Computed values

Crystal & Symmetry & Theory & Energy spacing of the two uppermost valence bands [eV] \\
\hline
KSrPrBr$_{6}$ & P$\bar{3}$1c, No. 163 & r2SCAN+rVV10 & 0.01 \\
ordered Mg$_{0.5}$Cd$_{0.5}$O & Cm, No. 8 & r2SCAN & 0.13 \\
Rb2PdTe3O12 & R-3m & r2SCAN & 0.00 \\
gamma-TeO2 & P212121 & r2SCAN & 0.21 \\
defect chalcopyrite CdAl2Te4 & I-4 & r2SCAN+rVV10 & 0.00 \\
RbCu3Sc2S5 & Cmcm & r2SCAN & 0.05 \\
IrSiSe & P2$_{1}$/c, No. 14 & r2SCAN & 0.00 \\
RbAgZrSe$_{3}$ & P2$_{1}$/m, No. 11 & r2SCAN+rVV10 & 0.30 \\
NaTl$_{2}$AgI$_{4}$ & P2/m, No. 10 & r2SCAN+rVV10 & 0.32 \\
C$_{8}$H$_{6}$ClN$_{3}$O & P$\bar{1}$, No. 2 & r2SCAN+rVV10 & 0.16 \\
CrThO$_{4}$(IO$_{3}$)$_{2}$ & P2$_{1}$2$_{1}$2$_{1}$, No. 19 & r2SCAN & 0.00 \\
BaDy2S4 & Pnma & r2SCAN+rVV10 & 0.01 \\
Ca$_{2}$InSbO$_{6}$ & C2/m, No. 12 & r2SCAN & 0.10 \\
Cs$_{4}$Tc$_{6}$S$_{13}$ & C2/c, No. 15 & r2SCAN+rVV10 & 0.05 \\
C$_{15}$H$_{13}$Cl$_{3}$N$_{3}$NdO & P$\bar{1}$, No. 2 & r2SCAN+rVV10 & 0.08 \\
Sr$_{3}$TeO$_{4}$Br$_{2}$ & Amm2, No. 38 & r2SCAN & 0.31 \\
K2Se2 & P-62m & r2SCAN+rVV10 & 0.00 \\
C$_{4}$H$_{10}$Cl$_{4}$S$_{2}$Te & P2$_{1}$, No. 4 & r2SCAN+rVV10 & 0.06 \\
CaBi$_{3}$O(PO$_{4}$)$_{3}$ & P2$_{1}$/m, No. 11 & r2SCAN & 0.61 \\
ordered TlI$_{0.5}$Br$_{0.5}$ & P4/mmm, No. 123 & r2SCAN+rVV10 & 0.15 \\
PdGa2Br8 & C2/m & r2SCAN+rVV10 & 0.00 \\
AuClF$_{2}$ & Pnna, No. 52 & r2SCAN+rVV10 & 0.13 \\
Ba$_{2}$CuPO & P2$_{1}$/m, No. 11 & r2SCAN & 0.09 \\
Sb$_{2}$S$_{3}$ & C2/m, No. 12 & r2SCAN+rVV10 & 0.18 \\
BaTiS$_{3}$ & Cmc2$_{1}$, No. 36 & r2SCAN & 0.35 \\
C$_{8}$H$_{8}$ClNO & Cc, No. 9 & r2SCAN+rVV10 & 0.00 \\
Pm$_{2}$Cl$_{3}$ & C2/m, No. 12 & r2SCAN+rVV10 & 0.29 \\
RbAlTi$_{3}$O$_{8}$ & Cm, No. 8 & r2SCAN & 0.16 \\
SrB$_{5}$O$_{7}$F$_{3}$ & Cmc2$_{1}$, No. 36 & r2SCAN & 0.00 \\
K$_{3}$PmTb$_{2}$Te$_{6}$ & C2/m, No. 12 & r2SCAN+rVV10 & 0.00 \\
MgNbO$_{3}$F & C2/m, No. 12 & r2SCAN & 0.09 \\
C$_{3}$H$_{10}$BF$_{4}$N & P2$_{1}$/m, No. 11 & r2SCAN+rVV10 & 0.00 \\